compound  case  functional  remark  result
amorphous In-Zn-O with In:Zn = 1:2  O atom (neighbours Zn at 1.96 Å (which has 4 O), Zn at 2.09 Å (4 O), Zn at 2.10 Å (4 O), In at 2.21 Å (5 O); 3.03 Å from the defect) at an O vacancy (charge +2; the missing O was bonded to 4 Zn; nearest metals Zn at 2.0 Å, Zn at 2.4 Å, Zn at 2.8 Å, Zn at 2.8 Å and Zn at 3.1 Å)  HSE06 on r2SCAN geometries  such values missed their lab check; a learned potential made the glass; includes a lasting rearrangement of the glass  ¹⁷O quadrupole coupling constant (C_Q) 2.96 MHz; EFG tensor asymmetry 0.40
amorphous In-Ga-Zn oxide (In:Ga:Zn = 1:2:1)  O atom (neighbours Ga at 1.80 Å (which has 4 O), Ga at 1.97 Å (5 O), Zn at 2.03 Å (4 O), Zn at 2.49 Å (5 O); 2.17 Å from the defect) at an O vacancy (charge +2; the missing O was bonded to 2 Ga and 2 Zn; nearest metals Ga at 2.1 Å, Zn at 2.2 Å, Zn at 2.5 Å, Ga at 2.6 Å and Ga at 3.4 Å)  r2SCAN  such values missed their lab check; a learned potential made the glass  ¹⁷O quadrupole coupling constant (C_Q) 4.26 MHz; EFG tensor asymmetry 0.62
amorphous In-Ga oxide (In:Ga = 1:1)  O atom (bonded to 2 In and 1 Ga; 3.32 Å from the defect) at an O vacancy holding one H (charge +1; as H on metal; the missing O was bonded to 1 In and 2 Ga; nearest metals Ga at 1.6 Å, In at 2.1 Å, Ga at 2.1 Å, In at 3.5 Å and Ga at 3.7 Å)  HSE06 on r2SCAN geometries  such values missed their lab check; a learned potential made the glass  ¹⁷O quadrupole coupling constant (C_Q) 5.35 MHz
amorphous In-Ga-O with In:Ga = 1:2  O atom (bonded to 3 In and 1 Ga at 1.87 to 2.47 Å), defect-free, melt-quenched sample 5  LAK on r2SCAN geometries  such values missed their lab check; a learned potential made the glass  ¹⁷O quadrupole coupling constant (C_Q) 2.27 MHz
amorphous In-Zn-O with In:Zn = 5:1  O atom (bonded to 2 In and 2 Zn; 3.12 Å from the defect) at an O vacancy holding one H (charge -1; as H on metal; the missing O was bonded to 4 In; nearest metals In at 1.9 Å, In at 2.0 Å, In at 2.3 Å, In at 2.9 Å and Zn at 3.7 Å)  r2SCAN  such values missed their lab check; a learned potential made the glass; it may ionize in a larger cell; metals trap two of the electrons, and in HSE06 such forms are almost never as stable as charge +1  ¹⁷O quadrupole coupling constant (C_Q) 2.06 MHz; EFG tensor asymmetry 0.26
Ga₂O₃ with an amorphous structure  O atom (bonded to 3 Ga; 2.79 Å from the defect) at interstitial H (charge +1; as a hydroxyl; nearest metals Ga at 2.5 Å, Ga at 2.5 Å, Ga at 2.8 Å, Ga at 2.9 Å and Ga at 3.2 Å)  LAK on r2SCAN geometries  such values missed their lab check; a learned potential made the glass; includes a lasting rearrangement of the glass  ¹⁷O quadrupole coupling constant (C_Q) 4.46 MHz
amorphous In-Ga-O with In:Ga = 2:1  O atom (bonded to 2 In and 1 Ga; 2.54 Å from the defect) at an O vacancy holding two H (charge 0; as two H on metals; the missing O was bonded to 2 In and 2 Ga; nearest metals Ga at 2.0 Å, Ga at 2.0 Å, In at 2.6 Å, In at 2.6 Å and Ga at 3.5 Å)  HSE06 on r2SCAN geometries  such values missed their lab check; a learned potential made the glass  ¹⁷O quadrupole coupling constant (C_Q) 5.00 MHz
amorphous mixed oxide of indium, gallium and zinc in the atomic proportions 2:1:2  O atom (bonded to 1 In and 3 Zn; 2.99 Å from the defect) at an O vacancy with one H 2.9 Å away (charge -1; as H on metal; the missing O was bonded to 2 Ga and 1 Zn; the metals nearest to the vacant site are In at 2.1 Å, In at 2.1 Å, Zn at 2.2 Å, Zn at 3.3 Å and Ga at 3.4 Å)  LAK on r2SCAN geometries  such values missed their lab check; a learned potential made the glass; it may ionize in a larger cell; metals trap two of the electrons, and in HSE06 such forms are almost never as stable as charge +1; includes a lasting rearrangement of the glass  ¹⁷O quadrupole coupling constant (C_Q) -1.33 MHz
amorphous mixed oxide of indium, gallium and zinc in the atomic proportions 2:1:3  O atom (bonded to 3 In and 1 Zn; 3.07 Å from the defect) at interstitial H (charge -1; as a hydroxyl; nearest metals In at 2.5 Å, In at 2.5 Å, Zn at 2.9 Å, In at 2.9 Å and Zn at 3.0 Å)  r2SCAN  such values missed their lab check; a learned potential made the glass; metals trap two of the electrons, and in HSE06 such forms are almost never as stable as charge +1; includes a lasting rearrangement of the glass  ¹⁷O quadrupole coupling constant (C_Q) 3.57 MHz; EFG tensor asymmetry 0.81
amorphous mixed oxide of indium, gallium and zinc in the atomic proportions 5:1:3  O atom (bonded to 3 In and 1 Zn; to 3 In without the defect; 2.98 Å from the defect) at an O vacancy holding one H (charge -1; as H on metal; the missing O was bonded to 2 In and 2 Zn; nearest metals In at 1.6 Å, In at 2.0 Å, Zn at 2.1 Å, Zn at 3.2 Å and Zn at 3.5 Å)  r2SCAN  such values missed their lab check; a learned potential made the glass; metals trap two of the electrons, and in HSE06 such forms are almost never as stable as charge +1  ¹⁷O quadrupole coupling constant (C_Q) 3.31 MHz; EFG tensor asymmetry 0.42
amorphous mixed oxide of indium, gallium and zinc in the atomic proportions 5:1:6  O atom (bonded to 3 In and 1 Zn; 2.52 Å from the defect) at an O vacancy (charge +2; the missing O was bonded to 3 In; nearest metals In at 2.1 Å, In at 2.3 Å, In at 2.4 Å, In at 3.0 Å and In at 3.2 Å)  LAK on r2SCAN geometries  such values missed their lab check; a learned potential made the glass  ¹⁷O quadrupole coupling constant (C_Q) -2.50 MHz
amorphous In-Ga-O with In:Ga = 1:5  O atom (bonded to 3 Ga; 2.86 Å from the defect) at an O vacancy with one H 3.0 Å away (charge -1; as H on metal; the missing O was bonded to 3 Ga; the metals nearest to the vacant site are Ga at 1.4 Å, Ga at 1.7 Å, Ga at 2.2 Å, Ga at 3.5 Å and Ga at 3.5 Å)  HSE06 on r2SCAN geometries  such values missed their lab check; a learned potential made the glass; metals trap two of the electrons, and in HSE06 such forms are almost never as stable as charge +1; includes a lasting rearrangement of the glass  ¹⁷O quadrupole coupling constant (C_Q) 5.06 MHz